DFT results

α-cristobalite SiO2(101) with 4.9 single silanols per nm², band of the bend of OH bonded to Hf and Si (one mode per cell) at the reacting site after the step O-HfCl(OH)2* + H2O → O-Hf(OH)3* + HCl (earlier: HfCl4 binds at O-H and loses Cl as HCl, then H2O replaces the grafted group's Cl with OH, releasing HCl (twice)), 1.6 nm² cell
functional: r²SCAN+rVV10
remark: not checked against measurements; the product may have lower forms
surface-normal component of the infrared intensity per cell: 9.2 km/mol

Si(001)-2×1 surface without adsorbates, band of the symmetric C-H stretch of CH3 bonded to Si (one mode per cell) at the reacting site after the step SiH3CH3(g) → SiH2CH3* + H* (at the two atoms of one dimer (bare Si and bare Ge)), in-plane cell area of 2.4 nm²
functional: r²SCAN+rVV10
remark: not checked against measurements; the product may have lower forms
surface-normal component of the infrared intensity per cell: 0.0 km/mol